r²SCAN+rVV10 gives a surface Ti atom (bonded to 5 O, and to Cl of the adsorbate; 0.8 Å below the adsorbate-free surface's top heavy atom) beside intact adsorbed SiMe3Cl on pristine (101) facet of anatase TiO₂ (0.86 nm⁻² coverage) (remark: at best metastable, as a reacted form is lower) a distance from Ti to its nearest bonded O neighbour of 1.81 Å, a length of the longest titanium–oxygen bond of 2.05 Å and a Ti–Cl bond length to the adsorbate of 2.78 Å.